Simulation summary

Compound & System & Functional & Remark & Initial-state contribution to the O 1s binding energy shift from the average over O atoms in the defect-free film [eV] & Initial-state oxygen 1s core-electron binding energy minus that of the same atom without the defect [eV] \\
\hline
amorphous InGaZnO4 (cooled at 270 K/ps) & O atom (bonded to 2 In and 1 Ga; 3.14 Å from the defect) at an O vacancy (charge 0; the missing O was bonded to 2 In and 2 Zn; nearest metals Zn at 1.5 Å, Zn at 1.9 Å, In at 1.9 Å, In at 2.4 Å and Ga at 3.5 Å) & DFT (r2SCAN) & not checked against measurements; a learned potential made the glass; with the core hole its sign may differ & -0.68 & 0.13 \\